Crystal  Symmetry  System  Functional  Remark  Result
a bilayer of ZrSSe (Se-Zr-S from the bottom) on SnS2 in AbC BaC stacking  -  sites lettered from the bottom, anions in capitals, strained to a common lattice  LDA  not checked against measurements  E − E(AbC AcB) -17.91 meV per unit cell; interlayer distance between facing atomic planes 2.800 angstrom; dipole potential step (upper vacuum relative to lower vacuum) -33.1 mV; ω_shear (rigid layers) 21.4 cm-1; rigid-layer LBM frequency 38.4 cm-1
perovskite SrTiO3 with 2 Na for Sr and 2 Ta for Ti in 8 formula units  -  one quasi-random cell, stress-free, space group Cm, pseudocubic axes a ≤ b ≤ c  PBEsol  not checked against measurements; omits the quantum motion that keeps real SrTiO3 non-polar; includes local shifts around the defects  average Ti polar off-centering along a 0.091 angstrom; average b-axis polar displacement of titanium atoms 0.065 angstrom; avg. Ti polar shift ∥ c 0.065 angstrom
amorphous In-Ga-Zn-O (In:Ga:Zn = 3:2:1)  -  Ga atom (bonded to 5 O at 1.91 to 2.01 Å), undefected host, quenched structure no. 5  LAK on r²SCAN geometries  such values missed their lab check; a learned potential made the glass  C_Q (e²qQ/h) of ⁷¹Ga 18.4 MHz
silicon dangling bond with two N neighbors and one O neighbor, near the interface between Si(001) and Si2N2O  -  3.4 Å into the amorphous Si2N2O from interface 2, total charge 0, reaction: Si• + HF → Si-F + H  HISS  one path at one site in one model; the released atom ends up bonded, not free; an end point may not be fully relaxed; the path dips below its start; the reactants have a lower arrangement; not checked against measurements  energy of the final state relative to the initial state -1.22 eV
Ge(100)-(2×1), with one SH and one H on each dimer, and every SH on the same side of the row  -  band of the bend of SH bonded to Ge (2 modes per cell) at the reacting site after the step S-H* + Hf(NMe2)4 → S-Hf(NMe2)3* + HNMe2, 1.3 nm² cell  r²SCAN+rVV10  the product may have lower forms  ω_harm (intensity-weighted mean) 749 cm-1; harmonic freq. (deuterated, H → D) 543 cm-1
SiO2(101) (α-cristobalite, 4.9 single silanols/nm²)  -  reaction O-SiH2(NEt2)* + N2H4 → O-SiH2(NHNH2)* + HNEt2 (co-reactant's ligand exchange; following O-H* + SiH2(NEt2)2 → O-SiH2(NEt2)* + HNEt2; the grafted Si is bonded to one O of the surface), lateral cell size 1.63 nm²  HSE06-D3(BJ)//r²SCAN+rVV10 with a CCSD(T) cluster correction  r2SCAN+rVV10 missed its lab check on barriers; a higher saddle may lie on the way; the by-product is still bonded  back-reaction barrier from the surface-bound products 0.09 eV
OCCH2CO* → CH2CO* + CO* on Ir(100)  -  -  RPBE//rev-vdW-DF2  -  reaction barrier measured from the adsorbed reactant 0.38 eV
ferroelectric Pca2_1 Hf0.5Zr0.5O2(001) film sandwiched between Ta-terminated TaN(111) electrodes under short-circuit conditions  -  N = 10 cation planes, ordered alloy, strained rock-salt TaN fitted to the film, atomically sharp single-domain model, polarization referenced to cubic fluorite, plane index rising from the interface P points away from  r²SCAN+rVV10  not checked against measurements; an electrode reconstructed  avg. cation Bader charge, cation plane no. 1 2.31 e; avg. cation Bader charge, cation plane no. 2 2.66 e; avg. cation Bader charge, cation plane no. 3 2.67 e; avg. cation Bader charge, cation plane no. 4 2.67 e; avg. cation Bader charge, cation plane no. 5 2.67 e; avg. cation Bader charge, cation plane no. 6 2.67 e
individual N atom on the (211) surface of Mo  -  -  transition-state theory on PBEsol with r²SCAN+rVV10's prefactor  the same calculation in r2SCAN+rVV10 missed its lab check on barriers  hopping rate per path in the easiest direction at 25 °C 87 s⁻¹; hopping rate per path in the easiest direction at 100 °C 14000 s⁻¹; hopping rate per path in the easiest direction at 250 °C 4.9e+06 s⁻¹; hopping rate per path in the easiest direction at 400 °C 1.3e+08 s⁻¹
monoclinic HfO2  P21/c  Mg on Hf's site, charge +1, 1 unpaired electron, no free-carrier scattering, 1e20 defects/cm³, averaged over directions  HSE06 (partly with r²SCAN force constants) + T-matrix and Boltzmann transport  the same calculation in r2SCAN missed its lab check on dopants that give free carriers; the defect's scattering is probably a little low; leaves out scattering by the defect's spin or reorientation; the host's anharmonic force constants fit less well than usual  decrease in the lattice contribution to the thermal conductivity at room temperature 30 %; extra thermal resistivity at room temperature 33 m K/kW
decomposition of SiHBr3* into SiHBr2* and Br* over Si/Ti-terminated TiSi2(131) in the C54 phase (lattice constants ordered a < b < c)  -  -  rev-vdW-DF2  it probably has a faster way to split; further bonds break past the saddle  length of the breaking Br-Si bond in the transition state 2.45 angstrom; modulus of the imaginary harmonic frequency of the transition structure on a rigid slab 48 cm-1; net QTAIM charge on the adsorbate in the transition state -0.43 e; ΔE_ZPE‡ for the forward reaction -0.04 eV
cobalt silicide CoSi2  No. 225  F_i center, metastable site, F coordinated by 2 Si, Co host atoms relaxed off their lattice sites, 1.07 Å from nearest ideal Co site  PBEsol on rescaled r²SCAN geometries  not checked against measurements  relative energy above the r2SCAN lowest-energy site, where F has 2 Si nearest neighbors and host Co atoms are relaxed off their lattice sites, no ZPE 0.01 eV
a-InGaZnO4 (6.9 OH/nm²)  -  Zr atom (in C7H12NOZr; bonded to O, N and 5 C, and to 2 O of the surface) of the adsorbed product of the step O-Zr(C5H5)(NMe2)2* + H2O → O-Zr(C5H5)(NMe2)(OH)* + HNMe2 (earlier: ZrCp(NMe2)3 binds at O-H and loses NMe2 as HNMe2), surface coverage 0.86 nm⁻²  r²SCAN+rVV10  one small patch, and a learned potential made the glass; the surface is metastable, as it has a lower form; the product may have lower forms  vertical offset Δz from the highest non-H atom of the pre-adsorption surface 1.0 angstrom
F⁻ attack on a Ge(OH)F2-SiH3 cluster representing SiGe with Ge–Si bond rupture in aqueous medium  -  3 added explicit waters, c(etchant) = 1 mol/L, along the associative path  DLPNO-CCSD(T)/CBS//B3LYP-D4 plus ωB97M-V/SMD solvation  this method missed its lab check; no saddle was found, so a constrained structure stands in for it  activation free energy from the separated reactants to the first transition state (Ge–F bond formation) at 25 °C 25.9 kJ mol⁻¹
reaction SiH* → H* + Si* on Si/Ti-terminated Ti5Si3(0001)  -  -  rev-vdW-DF2  not checked against measurements; the program warned about an electronic state  surface reaction energy ΔE, each adsorbate in its own cell -0.90 eV
amorphous GeSe2  -  one HF molecule, at one cell's bottleneck, centred 2.07 Å from the nearest atom of the undisturbed glass, closest contact H to Se 2.05 Å, at the transition state  r²SCAN+rVV10  a learned potential made the glass; a lower path may be missing  q_Bader(molecule) -0.11 e; bond length of the molecule 0.962 angstrom; displacement of the most displaced atom of the amorphous host 0.87 angstrom; distortion energy of the glass matrix 0.37 eV
perovskite BaTiO3 with 4 K for Ba and 4 Nb for Ti per 8 formula units  -  one SQS cell, fully relaxed to zero stress, Cc symmetry, pseudocubic axes with a ≤ b ≤ c, single domain at 0 K, constant strain  PBEsol  the same calculation in r2SCAN+rVV10 missed its lab check; the cell is polar, so this may be a frozen ferroelectric's response  mean static dielectric constant ε0 152; static dielectric constant along a 138; total (electronic + ionic) dielectric constant along b 159; c-axis static dielectric constant 159
diamond(001)-2×1 with H on all other surface sites  -  reaction B(CH3)3(g) → B(CH3)2* + CH3* (dissociative adsorption) at the two atoms of one dimer (bare C and bare C), lateral cell area of 1.01 nm²  HSE06-D3(BJ)//r²SCAN+rVV10  not checked against measurements  adsorption energy before reaction (negative if bound) -0.38 eV; ΔE_rxn from the separated reactants to the product -2.44 eV
a bilayer of PtSSe (Se-Pt-S from the bottom) on PtSe2 in AbC BcA stacking  -  sites lettered from the bottom, anions in capitals, strained to a common lattice  HSE06-D3(BJ) on r²SCAN+rVV10 geometries  not checked against measurements; sensitive to the layer spacing, which this method didn't relax  stacking energy relative to AbC AbC 46.74 meV per unit cell
antipolar orthorhombic (Pbca) ZrO2 with Si on 6.25% of the cation sites and Ti on 6.25% of the cation sites  -  stress-free, one quasi-random Zr28Si2Ti2O64 cell  r²SCAN  not checked against measurements; the monoclinic phase is strongly distorted  energy difference from the monoclinic phase, E − E_monoclinic 85.9 meV per formula unit
bilayer of a-Al2O3 on top of a-InGaZnO4  -  O atom (bonded to 2 Ga at 1.82 Å and 1 Zn at 1.92 Å; 3.0 Å from the defect's centre; 2.5 Å into the amorphous InGaZnO4 from the interface) at an O vacancy with added S (charge 0; 2.6 Å into the amorphous InGaZnO4 from the interface) in a stack  HSE06  one small model of the interface  net charge on O from ground-state IAO population analysis -0.90 e
the gas-phase ligand exchange ZnCl2 + Al(N(CH3)2)3 → Zn(N(CH3)2)Cl + Al(N(CH3)2)2Cl  -  -  collision-limit rate theory on r²SCAN-D4//ωB97X-D3(BJ)  not checked against measurements; no saddle was found, and the real rate may be far lower; the pair may be trapped as a complex  common logarithm of an upper bound on the second-order rate coefficient in cm³ molecule⁻¹ s⁻¹ at 100 °C in the infinite-pressure limit -11.6; common logarithm of an upper bound on the second-order rate coefficient in cm³ molecule⁻¹ s⁻¹ at 200 °C in the infinite-pressure limit -10.7; common logarithm of an upper bound on the second-order rate coefficient in cm³ molecule⁻¹ s⁻¹ at 300 °C in the infinite-pressure limit -10.2; common logarithm of an upper bound on the second-order rate coefficient in cm³ molecule⁻¹ s⁻¹ at 400 °C in the infinite-pressure limit -9.9
AlH2(dmap) adsorbed on Al-terminated Ni2Al3(10-11)  -  dmap: 1-dimethylamino-2-propoxide  optB88-vdW//rev-vdW-DF2  the same calculation in rev-vdW-DF2 missed its lab check on binding energies  Gibbs adsorption energy within the harmonic approximation at 200 °C and 10 Pa -1.03 eV; Gibbs adsorption energy within the harmonic approximation at 300 °C and 10 Pa -0.72 eV; Gibbs adsorption energy within the harmonic approximation at 400 °C and 10 Pa -0.42 eV
bilayer of a-HfO2 on top of a-InGaZn4O7  -  O atom (bonded to 3 Hf at 1.96 to 2.17 Å; 3.1 Å from the defect's centre; 5.8 Å into the amorphous HfO2 from the other interface) at an O vacancy (charge +2; 3.7 Å into the amorphous HfO2 from the interface) in a stack  HSE06 ΔSCF  atoms' shifts narrowly missed their lab check; one small model of the interface; includes a wider rearrangement of the stack; atoms move off their sites; the defect has rebonded away from its first site  O 1s binding energy shift relative to the average inside the defect-free amorphous HfO2 0.12 eV